At the transition-state theory on HSE06-D3(BJ)//r²SCAN+rVV10 level, the reaction RuCp2 → Ru(C5H5)* + C5H5* (opening one of the surface's Si-Si bonds; RuCp2 = bis(cyclopentadienyl)ruthenium) on H/Si(110) (1 H on each first-layer Si) (10 Pa gas pressure, 1.25 nm² cell) (remark: r2SCAN+rVV10 missed its lab check on sticking probabilities; from a constrained structure, not a true saddle; with estimated vibrations) shows a decadic logarithm of the rate coefficient in s⁻¹ for reaction out of the adsorbed state at 250 °C of -18.7.
At the transition-state theory on r²SCAN+rVV10 level, the reaction C5H9O2* + H2 → tBuCOOH + H* at a full inhibitor layer of pivalic acid (bound by tBuCOOH → C5H9O2* + ½ H2; 3.9 per nm²) on TiN(100) (clean surface) (10 Pa gas pressure, 1.78 nm² cell) (remark: this method missed its lab check on layers' densities and losses; a higher saddle may lie on the way; the reference surface relaxed to a lower form) shows an Arrhenius activation energy referenced to the adsorbed state at 250 °C of 1.93 eV, a log10 of the prefactor of the reaction from the adsorbed state in s⁻¹ at 250 °C of 11.9, a decadic logarithm of the rate coefficient in s⁻¹ for reaction out of the adsorbed state at 250 °C of -6.7, a decadic logarithm of the reverse reaction rate constant, k in s⁻¹, at 250 °C of 12.7 and a log10 of the reactive sticking probability at 250 °C of -19.8.
At the rev-vdW-DF2//r²SCAN+rVV10 level, the reaction [C4H9S]* + Si(OH)(OtBu)3 → OH* + [C4H9S]Si(OtBu)3 (Si(OH)(OtBu)3 = tris(tert-butoxy)(hydroxy)silane) at a full inhibitor layer of butanethiol (bound by BuSH → C4H9S* + ½ H2; 5.7 per nm²) on bare (0001) face of ruthenium (1.57 nm² supercell) (remark: not checked against measurements; a surface atom is drawn up, over an unknown barrier; an inhibitor lifts off the surface, over an unknown barrier; from a constrained structure, not a true saddle; its electronic state is in doubt) shows a transition-state energy relative to the separated reactants of 7.59 eV and an activation barrier from the adsorbed state of 8.23 eV.
According to transition-state theory on r²SCAN+rVV10, trimethylaluminium adsorbed on a full inhibitor layer of aniline (bound by aniline → C6H6N* + ½ H2; 2.7 per nm²), less one molecule per cell, on bare (110) face of tungsten (1.48 nm² supercell) (remark: not checked against measurements; with estimated vibrations) has an Arrhenius parameter Ea of molecular desorption at 250 °C of 2.09 eV, a lg(A/s⁻¹) for desorption of the undissociated molecule, T = 250 °C of 19.3, a log10 k_des (k_des in s⁻¹) for desorption of the intact molecule at 150 °C of -5.6, a log10 k_des (k_des in s⁻¹) for desorption of the intact molecule at 250 °C of -0.8 and a log10 k_des (k_des in s⁻¹) for desorption of the intact molecule at 350 °C of 2.4.
At the transition-state theory on optB88-vdW//r²SCAN+rVV10 level, the reaction Ru(EtCp)2 → Ru(EtCp)* + EtCp* (Ru(EtCp)2 = bis(ethylcyclopentadienyl)ruthenium) at a full inhibitor layer of butanoic acid (bound by nPrCOOH → C4H7O2* + ½ H2; 6.1 per nm²) on bare Cu(111) (1.48 nm² cell, gas at 10 Pa) (remark: not checked against measurements; a surface atom is drawn up, over an unknown barrier; from a constrained structure, not a true saddle; the inhibitors move aside, over an unknown barrier; with estimated vibrations) shows a decadic logarithm of the rate coefficient in s⁻¹ for reaction out of the adsorbed state at 250 °C of -22.9.
At the HSE06-D3(BJ)//r²SCAN+rVV10 level, the reaction [C4H7O2]* + HfCl4 → Cl* + [C4H7O2]HfCl3* at a full inhibitor layer of butanoic acid (bound by nPrCOOH + OH* → C4H7O2* + H2O; 5.0 per nm²) on amorphous HfO2 with 6.7 OH per nm² (1.19 nm² cell) (remark: not checked against measurements; in the adsorbed product the ligand only bridges to the surface; one patch of a glass that a learned potential made) shows a reaction energy before product desorption, relative to the separated reactants of -0.27 eV.
According to r²SCAN+rVV10, RuO4 adsorbed on a full inhibitor layer of (dimethylamino)dimethyl(octyl)silane (bound by SiMe2(nOct)(NMe2) + H* → SiC10H23* + C2H7N; 2.8 per nm²) on amorphous SiO2 with 4.1 OH/nm² (1.45 nm² supercell) (remark: one patch of a glass that a learned potential made; the slab has a lower form) has a minimum O(molecule)–H(inhibitor) distance of 2.44 angstrom, a precursor Ru height above the top non-hydrogen atom of the undisturbed layer of -3.9 angstrom and an adsorbate net charge from Bader analysis of -0.09 e.
According to transition-state theory on rev-vdW-DF2//r²SCAN+rVV10, bis(ethylcyclopentadienyl)ruthenium adsorbed on O-precovered Mo(110) (θ = 0.5 ML, threefold hollows, 2×1 structure) (1.12 nm² supercell) (remark: not checked against measurements) has an Arrhenius parameter Ea of molecular desorption at 250 °C of 0.84 eV, a log10 k_des (k_des in s⁻¹) for desorption of the intact molecule at 150 °C of 7.4, a log10 k_des (k_des in s⁻¹) for desorption of the intact molecule at 250 °C of 9.3, a log10 k_des (k_des in s⁻¹) for desorption of the intact molecule at 350 °C of 10.6 and a log10 k_des (k_des in s⁻¹) for desorption of the intact molecule at 450 °C of 11.5.
At the transition-state theory on ωB97M-V//r²SCAN+rVV10 level, the reaction Ru(C5H5)(CO)2* + H2 → RuH(C5H5)(CO)2* + H* (with that H on an atom that held the fragment) on a-TiO2, 4.1 OH·nm⁻², with O-Ru(C5H5)(CO)2* from CpRu(CO)2Et (O-H* + RuCpEt(CO)2 → O-Ru(C5H5)(CO)2* + C2H6) (10 Pa gas pressure, 1.46 nm² cell) (remark: not checked against measurements; a product has no bond to the surface, and might desorb; one patch of a glass that a learned potential made; other bonds change too) shows a decadic logarithm of the reverse reaction rate constant, k in s⁻¹, at 250 °C of -3.3.
According to transition-state theory on HSE06-D3(BJ)//r²SCAN+rVV10, the reaction Ru(EtCp)* + H2 → RuH* + EtCpH on amorphous MoO3 with 4.1 OH per nm² (a model of molybdenum's native oxide), carrying the product of O-H* + Ru(EtCp)(dmpd) → O-Ru(EtCp)* + Hdmpd (10 Pa gas pressure, 1.46 nm² cell) (remark: not checked against measurements; from a constrained structure, not a true saddle; one patch of a glass that a learned potential made; the precursor's own reaction is doubtful; with estimated vibrations) has a decadic logarithm of the rate coefficient in s⁻¹ for reaction out of the adsorbed state at 250 °C of 0.0.
At the transition-state theory on ωB97M-V//r²SCAN+rVV10 level, the reaction O-H* + MoO2(acac)2 → O-MoO2(acac)* + Hacac (MoO2(acac)2 = bis(acetylacetonato)dioxomolybdenum) at a full inhibitor layer of bis(dimethylamino)dimethylsilane (bound by SiMe2(NMe2)2 + H* → SiC4H12N* + C2H7N; 1.8 per nm²) on amorphous Al2O3 with 7.2 OH per nm² (1.11 nm² cell, gas at 10 Pa) (remark: not checked against measurements; a higher saddle may lie on the way; an unconfirmed saddle; crowded by its periodic images; one patch of a glass that a learned potential made; the slab has a lower form; with estimated vibrations) shows a log10(r_net / s⁻¹) per site at 150 °C, competing reactions neglected of -4.7, a log10(r_net / s⁻¹) per site at 250 °C, competing reactions neglected of -4.7 and a log10(r_net / s⁻¹) per site at 350 °C, competing reactions neglected of -4.7.
At the transition-state theory on optB88-vdW//r²SCAN+rVV10 level, the reaction Mo(PhEt)2 → C16H19Mo* + H* (by C-H scission; Mo(PhEt)2 = bis(ethylbenzene)molybdenum) on clean C54-TiSi2(001) (10 Pa gas pressure, 1.57 nm² cell) (remark: r2SCAN+rVV10 missed its lab check on sticking probabilities; a higher saddle may lie on the way; crowded by its periodic images; the slab has a lower form) shows a decadic logarithm of the reverse reaction rate constant, k in s⁻¹, at 250 °C of 7.1.
At the transition-state theory on r²SCAN+rVV10 level, the reaction HfCp2Cl2 → C10H9Cl2Hf* + H* (by C-H scission, with the H going to the surface's N; HfCp2Cl2 = dichlorobis(cyclopentadienyl)hafnium) on bare cubic TaN(100), distorted (1.54 nm² cell, gas at 10 Pa) (remark: this method missed its lab check on sticking probabilities; a structure isn't fully relaxed; its electronic state is in doubt; the ideal slab's distortion is peculiar to this cell; the product can fall back, so it assumes a further step that takes 1 s; with estimated vibrations) shows a log10(r_net / s⁻¹) per site at 150 °C, competing reactions neglected of -3.2, a log10(r_net / s⁻¹) per site at 250 °C, competing reactions neglected of -2.6, a log10(r_net / s⁻¹) per site at 350 °C, competing reactions neglected of -2.2 and a log10(r_net / s⁻¹) per site at 450 °C, competing reactions neglected of -1.9.
At the rev-vdW-DF2//r²SCAN+rVV10 level, the reaction Mo(NMe2)3* + H2 → MoH(NMe2)2* + HNMe2 on wurtzite CoO(0001) with 5.7 bridging OH per nm² (a model of cobalt's native oxide), carrying the product of O-H* + Mo(NMe2)4 → O-Mo(NMe2)3* + HNMe2 (1.40 nm² supercell) (remark: not checked against measurements; its electronic state is in doubt; the precursor's own reaction is doubtful; the reference surface relaxed to a lower form; this method nearly closes the oxide's gap) shows a net reaction energy with reactants and products at infinite separation of 0.40 eV.